DFT results

With HSE06 + SOC, we obtain for holes in the valence band of Sr3AlAs3 (Cmce, #64) a 300 K Seebeck coefficient when doped to 1e+18 carriers per cubic centimeter of 516 μV K⁻¹, a 300 K Seebeck coefficient when doped to 1e+19 carriers per cubic centimeter of 323 μV K⁻¹, a 300 K Seebeck coefficient when doped to 1e+20 carriers per cubic centimeter of 155 μV K⁻¹ and a 300 K Seebeck coefficient when doped to 1e+21 carriers per cubic centimeter of 50 μV K⁻¹.
Calculations on anti-Ruddlesden-Popper Ca4Sb2O with r2SCAN+rVV10 yield a vibrational free energy F_vib at T = 50 K of 32 meV/atom, a vibrational free energy F_vib at T = 100 K of 28 meV/atom, a vibrational free energy F_vib at T = 200 K of 9 meV/atom, a vibrational free energy F_vib at T = 298 K of -21 meV/atom, a vibrational free energy F_vib at T = 600 K of -155 meV/atom and a vibrational free energy F_vib at T = 1000 K of -392 meV/atom.
Calculations on n-type conduction in antifluorite potassium hexachloroplatinate with r2SCAN + SOC yield a 900 K Seebeck coefficient when doped to 1e+18 carriers per cubic centimeter of -678 μV K⁻¹, a 900 K Seebeck coefficient when doped to 1e+19 carriers per cubic centimeter of -480 μV K⁻¹, a 900 K Seebeck coefficient when doped to 1e+20 carriers per cubic centimeter of -284 μV K⁻¹ and a 900 K Seebeck coefficient when doped to 1e+21 carriers per cubic centimeter of -108 μV K⁻¹.
Calculations on sodium hexafluorochromate(III) (Na3CrF6) (P21/c, #14) with r2SCAN+U yield a mean phonon frequency ⟨ω⟩ for Na atoms of 195 cm^-1, a mean phonon frequency ⟨ω⟩ for Cr atoms of 347 cm^-1 and a mean phonon frequency ⟨ω⟩ for F atoms of 289 cm^-1.
With HSE06, we obtain for Bi3ScMo2O12 (C2/c) a high-frequency dielectric constant of 4.79, a refr. index of 2.19, a birefringence magnitude of 0.058, a normal-incidence reflectivity from ε∞ of 0.139 and an electronic polarizability of 33.9 Å³ per formula unit.
Calculations on lanthanum orthotellurate (La2TeO6) (P212121, #19) with r2SCAN yield a specific heat at constant volume at 298 K of 0.350 J/g·K.
Calculations on holes in the valence band of ScPt2Si (Cmcm, #63) with r2SCAN + SOC (remark: The undoped crystal's own electrons and holes change the coefficient by 10 μV/K or more up to 10²¹ per cm³ at 300 K, up to 10²¹ at 600 K and up to 10²¹ at 900 K, and the second set's often at heavier doping and lower temperature too. Those values hang on the overlap, and on giving electrons and holes the same relaxation time) yield a 300 K Seebeck coefficient when doped to 1e+18 carriers per cubic centimeter of 4 μV K⁻¹, a 300 K Seebeck coefficient when doped to 1e+19 carriers per cubic centimeter of 4 μV K⁻¹, a 300 K Seebeck coefficient when doped to 1e+20 carriers per cubic centimeter of 4 μV K⁻¹ and a 300 K Seebeck coefficient when doped to 1e+21 carriers per cubic centimeter of 3 μV K⁻¹.
Calculations on Lu2Ta2O7 (Fd-3m, #227) with r2SCAN + SOC (remark: The undoped crystal's own electrons and holes change the coefficient by 10 μV/K or more up to 10²⁰ per cm³ at 300 K, up to 10²¹ at 600 K and up to 10²¹ at 900 K, and the second set's often at heavier doping and lower temperature too. Those values hang on the overlap, and on giving electrons and holes the same relaxation time. r2SCAN can close a real gap. HSE06 gives these bands no gap) yield a Seebeck coefficient at zero doping and 300 K with 1/τ(E) ∝ DOS(E) of 46 μV K⁻¹, a Seebeck coefficient at zero doping and 600 K with 1/τ(E) ∝ DOS(E) of 67 μV K⁻¹ and a Seebeck coefficient at zero doping and 900 K with 1/τ(E) ∝ DOS(E) of 72 μV K⁻¹.
Calculations on ZnMnSi2O6 (C2/c, #15) (at T = 600 K) with r2SCAN+U yield a κL ∥ a (within one 100 nm grain) of 1.9 W/(m·K), a lattice thermal conductivity along the b axis within a single 100 nm grain of 1.8 W/(m·K) and a lattice thermal conductivity along the c axis within a single 100 nm grain of 4.0 W/(m·K).
With r2SCAN+rVV10, we obtain for BaLa2MnSe5 (I4/mcm) (at 300 K) a cutoff frequency for 50% of the phonon heat transport in 100 nm grains of 41 cm^-1 and a cutoff frequency for 90% of the phonon heat transport in 100 nm grains of 126 cm^-1.
Calculations on LaMnO4 (P21/c, #14) with r2SCAN+U yield an average on-site force constant of La of 154 N/m, an average on-site force constant of Mn of 678 N/m and an average on-site force constant of O of 219 N/m.
With HSE06 + SOC, we obtain for lautite (CuAsS) an intrinsic S at 300 K of -206 μV K⁻¹, an intrinsic S at 600 K of -124 μV K⁻¹ and an intrinsic S at 900 K of -99 μV K⁻¹.
Calculations on barium dititanate (BaTi2O5) (C2, #5) with r2SCAN (remark: signs depend on the cell's orientation) yield an electronic term of the EO tensor element r43 of -0.42 pm/V, an electronic term of the EO tensor element r22 of -1.59 pm/V, an electronic term of the EO tensor element r61 of -0.47 pm/V, an electronic term of the EO tensor element r41 of -0.03 pm/V, an electronic term of the EO tensor element r12 of -0.47 pm/V and an electronic term of the EO tensor element r32 of -0.44 pm/V.
Calculations on n-type conduction in wurtzite magnesium telluride with PBEsol on HSE06 bands + SOC yield a highest phonon energy ħω_max of 36 meV.
Calculations on D019 Ni3Sn (at T = 600 K) with r2SCAN yield a Λ_median of heat-carrying phonons of 5.6 nm, a κ-weighted median phonon speed of 2.5 km s⁻¹ and a median lifetime of heat-carrying phonons of 2.0 ps.
With r2SCAN, we obtain for K3YSi2O7 (P63/mmc, #194) a computed smallest direct gap of 4.17 eV.